First-principles data

Crystal  Symmetry  Theory  Result
HfV2O6  Pbcn  r²SCAN+U  largest atomic moment 0.78 μB; magnetisation 0.25 T; lead of parallel spins over the best other order 1.5 meV per magnetic atom
ZrFe4Al  F-43m  r²SCAN  largest atomic moment 2.30 μB; magnetisation 1.07 T; size of the spin polarisation at Fermi level 22 %; lead of parallel spins over the best other order 72 meV per magnetic atom
Sc3Mn4Ge4  Immm  r²SCAN  largest atomic moment 3.46 μB; magnetisation 0.00 T; size of the spin polarisation at Fermi level 0.00 %; lead of parallel spins over the best other order -117 meV per magnetic atom
TiMnFe4  P3m1  r²SCAN  largest atomic moment 3.37 μB; magnetisation 1.80 T; size of the spin polarisation at Fermi level 55 %; lead of parallel spins over the best other order 74 meV per magnetic atom